Simulation summary

The (010) surface of CaGa4 [C2/m] (6.1 Å film) was studied in r2SCAN+SOC (remark: doubtful: it includes the strain energy of another functional's geometry), where its surface energy equals 0.92 J/m2.
A (010)-oriented surface of monoclinic B2MoNi [P21/m] (9.1-Å-thick slab) was studied in GGA-PBEsol, where its work function equals 4.99 eV.